tetragonal Sr2SnTiO6 (P4/mmm)
functional: GGA-PBEsol
ΔHf: -2.75 eV atom⁻¹

orthorhombic Ca4ScFe (Pnma)
functional: GGA-PBE
magnetic moment: 0.08 μ_B/atom

cubic BaSrNiSbO6 (F-43m)
functional: GGA-PBEsol
remark: doubtful
D(E) averaged from about 0.2 eV below to about 0.2 eV above EF: 0.180 states/eV per atom

monoclinic LuTaS2Se2 (Pm), constrained to the InTaS2Se2 lattice
functional: r2SCAN+D3(BJ)
avg. NN distance rNN: 2.527 Å
average nearest-neighbor distance at the 5-coordinate Lu site: 2.695 Å

monoclinic TiRu2NiSi4 (Pm)
functional: WC
remark: doubtful: the average over energy may be far from the value at the Fermi level itself, and can even change the other way
D(E) averaged from about 0.2 eV below to about 0.2 eV above EF: 0.470 states/eV per atom

orthorhombic ScPb2NbO6 (Pmm2)
functional: GGA-PBEsol
remark: doubtful
CBM effective mass: 0.87 mₑ

tetragonal W2Nb2C3 (I4/mmm)
functional: r²SCAN
D(E) averaged from about 0.2 eV below to about 0.2 eV above EF: 0.471 states/eV per atom

orthorhombic W2MoO9 (Cmmm)
functional: PW91
V/N: 15.3 Å³/atom